crystal & method & work of separation [J/m²] & shortest distance across [Å] & contact potential [eV] \\
\hline
TiB2 (10-11) [P6/mmm]/NbN (10-10) [P-6m2] interface & r2SCAN+rVV10 & 3.05 & 1.53 & -0.988 \\